## trigonal Y₃Sb₂S (P-3m1)
r²SCAN results
shear modulus: 45 GPa
Young's modulus: 112 GPa

## Al54PN53 (R3)
HSE06 results
computed band gap: 4.84 eV

## (100) tetragonal BaMn₂As₂ surface (I4/mmm), slab: large
BEEF-vdW, on RPBE's structures results
adsorption energy of N by BEEF-vdW: -0.72 eV

## orthorhombic Ca₂₃Zr₄VO₃₂ (Cmmm)
r2SCAN0 results
density: 3.61 g/cm³
energy above competing phases: 21 meV/atom

## hexagonal Bi₂Si₃O₉ (P6₃/m), V_O⁰, O-rich chemical potentials
r2SCAN0 results
formation energy: 4.93 eV

## (101) monoclinic Li₄Ni₂Fe₅O₁₂ surface (P2₁)
r2SCAN+U results
remark: with the H2O split
adsorption energy of H2O on a metal or metalloid ion: -0.90 eV
adsorption energy of H2O on a metal or metalloid ion less that of NH3: 0.06 eV

## monoclinic KSi₂P₃ (C2/c), vanadium-on-Si substitution
the study of a defect (r2SCAN, against HSE06's band edges) results
defect's formation energy in mid-gap, under the growth that favours it: 1.56 eV

## SrMgCo(PO4)2 (P-1)
r2SCAN+U results
largest atomic moment: 2.57 μB
magnetisation: 0.00 T
lead of parallel spins over the best other order: -1 meV per magnetic atom

## Hf5TaC4 (C2/m)
r²SCAN results
elongation of the equilibrium shape: 1.07
flatness of the equilibrium shape: 1.08
share of the equilibrium shape on its main form of face: 55 %
mean surface energy of the equilibrium shape: 1.851 J/m²
formation energy of a 5 nm particle: -0.577 eV per atom
sphericity of the equilibrium shape: 0.84

## BaCu2Zn3 (Cmcm)
r2SCAN+rVV10 results
volume: 18.2 Å³ per atom

## (010) orthorhombic ZrPt surface (Cmcm), slab: large
r²SCAN results
adsorption energy of F by r2SCAN: -2.124 eV

## W15CoB16 (C2)
r²SCAN results
computed band gap: 0.00 eV

## (010) monoclinic ZnBeSi₂N₄ surface (Pc), atoms: as cut
r2SCAN+rVV10 results
semilocal ionisation energy: 6.56 eV
semilocal electron affinity: 1.49 eV

## tetragonal BiCuOSe (P4/nmm)
HSE06 results
net magnetic moment: 0.00 μB per atom

## MnFe4Ga (P3m1)
r²SCAN results
shear modulus: 66 GPa
Young's modulus: 170 GPa

## Ba5Co4MnO14 (P21)
r2SCAN+U results
bulk modulus: 108 GPa

## orthorhombic BaCu₂Ga₃ (Cmcm)
r²SCAN results
bulk modulus: 75 GPa

## triclinic Co₈RuGe₈Te₇ (P1)
r²SCAN results
bulk modulus: 114 GPa

## orthorhombic CdSiN₂ (Pna2₁)
G0W0 with the Wannier-Mott model (from r2SCAN) results
remark: estimated for the indirect exciton, with the direct one at 3.52 eV, and with the binding by the Wannier-Mott model
computed optical gap by G0W0 and the Bethe-Salpeter equation: 2.97 eV

## K2Pb2O3 (I213)
G₀W₀@r2SCAN (with r2SCAN's spin-orbit coupling added) results
computed least direct gap by G0W0 with spin-orbit coupling: 2.32 eV
computed excess of the least direct gap over the band gap by G0W0 with spin-orbit coupling: 0.02 eV

## monoclinic Ag₂HgSnTe₃S (Cm), V_Te⁰, Te-rich chemical potentials
r2SCAN+rVV10 results
formation energy: 1.26 eV

## Ba2CaWO6 (Fm-3m)
r²SCAN results
shear modulus: 71 GPa
Young's modulus: 179 GPa

## orthorhombic Sn₃GeO₈ (Immm)
derived from HSE06, and from the study of doping limits (r2SCAN, against HSE06's band edges) results
span between the two doping limits: 4.22 eV

## ScCoGe2 (Pbam)
r²SCAN results
bulk modulus: 116 GPa